Calculated properties

crystal	space group	case	functional	remark	result
rhombohedral Mg$_{10}$ZnO$_{10}$(OH)F	R$\bar{3}$m	-	r2SCAN+rVV10	or more	heaviest principal electron mass 50 m_0; effective hole mass m$_{h}$* along the direction of largest mass 50 m_0
Ca15GeSe6S10	Im-3m	P on S's site	the study of a defect (r2SCAN+rVV10, against HSE06's band edges, with one trapped carrier's self-interaction removed)	-	ΔH$_{f}$ of the defect at E$_{F}$ = E$_{VBM}$ + E$_{g}$/2 in its most favorable growth limit 2.15 eV
(11$\bar{2}$0)-oriented rhombohedral NaBa$_{3}$CaB$_{3}$N$_{6}$ surface	R$\bar{3}$m	-	r2SCAN meta-GGA	may be polar	surface energy σ 1.01 J/m^2
orthorhombic MnCo$_{2}$B	Pnma	-	r2SCAN meta-GGA	-	magnetic moment 1.47 μB per atom
rhombohedral PrClF$_{2}$	R$\bar{3}$m	-	r2SCAN+rVV10	4f levels left out	calculated bandgap energy 6.26 eV
hexagonal CoRu$_{2}$Zn	P$\bar{6}$m2	-	r2SCAN meta-GGA	-	formation energy per atom 0.14 eV atom⁻¹
V3NiO	Cmcm	(130) surface, no spin	r2SCAN meta-GGA	-	surface energy σ 1.71 J/m^2
rhombohedral SrCu$_{6}$HgIn$_{6}$O$_{14}$	R$\bar{3}$	-	HSE06 hybrid DFT	-	calculated bandgap energy 1.74 eV
CrTaMo2O10	P21/m	-	r2SCAN+U	-	shear modulus μ 56 GPa; modulus of elasticity 145 GPa
(001)-oriented tetragonal Zr$_{3}$Ni surface	I$\bar{4}$2m	-	r2SCAN meta-GGA	-	surface energy σ 1.72 J/m^2
(100)-oriented orthorhombic Ba$_{2}$AuO$_{3}$ surface	Cmcm	-	r2SCAN+rVV10	-	surface energy σ 0.72 J/m^2
BaY4Ga5	Pmma	-	r2SCAN+rVV10	the magnetic order is undecided	largest local moment 0.10 μB; net magnetization 0.03 T; absolute DOS spin polarization at E$_{F}$ 29 %